## In2CO3 (P63/mcm)
rSCAN results
heat of formation: -1.06 eV/atom

## tetragonal Mg2SnTiO6 (P4mm, tetragonal)
SevenNet-l3i5 (machine-learned potential) results
heat of formation: -2.24 eV/atom

## orthorhombic LiCuFeO2 (Pnma, orthorhombic)
PBE+U results
heat of formation: -1.43 eV/atom

## Zn3Pb2SiCl18, 2D sheet
DFT (PBEsol) results
heat of formation: -0.94 eV/atom